According to r²SCAN, Sc5Si3 on Si(111), with segregated F has an interface energy of -0.98 J/m².
At the r²SCAN+rVV10 level, Pnma TiSi(210) on Fm-3m TiC(100) shows a work of separation of 2.10 J/m², a shortest distance across of 1.90 Å and a contact potential of -0.20 eV.